First-principles data

Task: estimate the LDA result for HfGeO4 in Cmmm.
Answer: formation energy per atom -2.90 eV/atom

Q: What does MACE-MPA-0+D3(BJ) (machine-learned potential) give for orthorhombic magnesium tin oxide (MgSnO2) in Amm2, no. 38?
A: The formation energy per atom is -1.86 eV/atom.

Q: What does PET-OMat-S (machine-learned potential) give for orthorhombic ordered Mg0.375Cd0.25Zn0.375Se in Cmm2, no. 35?
A: The formation energy per atom is -0.88 eV/atom.

Task: estimate the AM05 result for Bi2O7Os2 pyrochlore (remark: doubtful: it includes the strain energy of another functional's geometry).
Answer: formation energy per atom -1.02 eV/atom

Task: estimate the PET-OMat-S (machine-learned potential) result for In3ScN4 in Pm.
Answer: formation energy per atom -0.39 eV/atom

Task: estimate the PBE result for cubic thulium nickel silicide (Tm3Ni6Si2) in Im-3m, no. 229.
Answer: formation energy per atom -0.69 eV/atom

Task: estimate the MACE-MPA-0 (machine-learned potential) result for orthorhombic ordered Ta0.25Nb0.75N in Pmmm, no. 47.
Answer: formation energy per atom -0.94 eV/atom

Task: estimate the PBEsol result for rock-salt HfC in Fm-3m.
Answer: formation energy per atom -1.03 eV/atom
Measurements on it find a formation enthalpy of -230.1 kJ/mol (298 K).

Task: estimate the PBE result for YAlO3 in R3.
Answer: formation energy per atom -3.17 eV/atom
In the lab, YAlO3 (perovskite, Pnma) shows a formation enthalpy of -3.7589 eV/atom (298 K).

Q: What does SevenNet-0 (machine-learned potential) give for rhombohedral bismuth aluminum oxide (Bi3AlO6) in R3, no. 146?
A: The formation energy per atom is -1.60 eV/atom.

Q: What does SCAN give for tetragonal calcium aluminum zirconium oxide (CaAl2ZrO6) in P4/mmm, no. 123 (remark: doubtful: it includes the strain energy of another functional's geometry)?
A: The formation energy per atom is -3.33 eV/atom.

Q: What does revPBE+D3(BJ) give for C15 Bi2Cs (remark: doubtful: it includes the strain energy of another functional's geometry)?
A: The formation energy per atom is -0.25 eV/atom.